{"formula": "SrCaPt₂Cd(010) surface", "sg": "No. 44", "case": "8.8 Å thick", "xc": "PBE", "remark": "doubtful: it includes the strain energy of another functional's geometry", "specific surface energy [J m⁻²]": 0.83}
{"formula": "BeGeAs₂(112̄0) surface", "sg": "No. 160", "case": "5.7 Å thick", "xc": "SCAN", "remark": "doubtful: it includes the strain energy of another functional's geometry", "specific surface energy [J m⁻²]": 0.88}
{"formula": "marcasite-type ruthenium diantimonide(010) surface", "sg": "No. 58", "case": "16.7 Å thick", "xc": "rVV10", "remark": "doubtful: it includes the strain energy of another functional's geometry", "specific surface energy [J m⁻²]": 1.28}
{"formula": "PtSn₄(001) surface", "sg": "No. 68", "case": "6.4 Å thick", "xc": "PBE", "remark": "doubtful: it includes the strain energy of another functional's geometry", "specific surface energy [J m⁻²]": 0.59}
{"formula": "layered LiMoO₂(112̄0) surface", "sg": "No. 166", "case": "6.9 Å thick", "xc": "LDA", "remark": "doubtful: it includes the strain energy of another functional's geometry", "specific surface energy [J m⁻²]": 2.25}
{"formula": "α-lithium metaborate(010) surface", "case": "4.4 Å thick", "xc": "LAK", "remark": "doubtful: it includes the strain energy of another functional's geometry", "specific surface energy [J m⁻²]": 1.10}
{"formula": "PdNiSi₂(100) surface", "sg": "No. 4", "case": "4.5 Å thick", "xc": "LDA", "specific surface energy [J m⁻²]": 1.24}
{"formula": "PdPt(100) surface", "sg": "No. 129", "case": "5.5 Å thick", "xc": "r2SCAN", "remark": "doubtful: it includes the strain energy of another functional's geometry", "specific surface energy [J m⁻²]": 1.95}
{"formula": "TiNiGe(010) surface", "sg": "No. 62", "case": "7.5 Å thick", "xc": "PBE", "specific surface energy [J m⁻²]": 2.16}
{"formula": "Cs2SiF6", "sg": "Fm-3m", "case": "(110) surface, 9.4 Å film", "xc": "PBEsol", "specific surface energy [J m⁻²]": 0.16}
{"formula": "Sn₄As₃(101̄1) surface", "sg": "No. 166", "case": "10.6 Å thick", "xc": "PBEsol", "specific surface energy [J m⁻²]": 0.59}
{"formula": "SrPtIn₂(001) surface", "sg": "No. 63", "case": "7.9 Å thick", "xc": "MACE-MPA-0 (machine-learned potential)", "specific surface energy [J m⁻²]": 0.72}
{"formula": "CaF2-type nickel disilicide(110) surface", "case": "7.6 Å thick", "xc": "r2SCAN", "specific surface energy [J m⁻²]": 1.23}
{"formula": "antifluorite dimagnesium plumbide(110) surface", "case": "14.7 Å thick", "xc": "SevenNet-0 (machine-learned potential)", "specific surface energy [J m⁻²]": 0.46}
{"formula": "RuIr", "sg": "R-3m", "case": "(11-20) surface, 8.0 Å film", "xc": "rev-vdW-DF2", "remark": "doubtful: it includes the strain energy of another functional's geometry", "specific surface energy [J m⁻²]": 3.45}
{"formula": "HfTi₂N₃(101̄0) surface", "sg": "No. 164", "case": "7.9 Å thick", "xc": "SevenNet-l3i5 (machine-learned potential)", "specific surface energy [J m⁻²]": 2.29}
{"formula": "PtPdGe₂(100) surface", "sg": "No. 31", "case": "5.5 Å thick", "xc": "AM05", "remark": "doubtful: it includes the strain energy of another functional's geometry", "specific surface energy [J m⁻²]": 1.42}
{"formula": "MgTaN₂(110) surface", "sg": "No. 123", "case": "10.9 Å thick", "xc": "PET-OMAD-S (machine-learned potential)", "specific surface energy [J m⁻²]": 1.19}
{"formula": "MgZnO2", "sg": "R3m", "case": "(11-20) surface, 9.8 Å film", "xc": "rigid-ion Morse (force field)", "specific surface energy [J m⁻²]": 1.28}
{"formula": "MnFeNi(112̄0) surface", "sg": "No. 156", "case": "4.9 Å thick", "xc": "PBEsol", "remark": "doubtful", "specific surface energy [J m⁻²]": 3.24}
{"formula": "GaAlN2", "sg": "R3m", "case": "(11-20) surface, 4.7 Å film", "xc": "PET-OMat-S (machine-learned potential)", "specific surface energy [J m⁻²]": 2.06}
{"formula": "TiPtSi(001) surface", "sg": "No. 62", "case": "11.1 Å thick", "xc": "PET-OMat-S (machine-learned potential)", "specific surface energy [J m⁻²]": 2.08}
{"formula": "In3P2Sb", "sg": "P3m1", "case": "(11-20) surface, 6.5 Å film", "xc": "PBEsol", "specific surface energy [J m⁻²]": 0.55}
{"formula": "InBNSb(112̄0) surface", "sg": "No. 160", "case": "7.2 Å thick", "xc": "PBEsol", "specific surface energy [J m⁻²]": 0.61}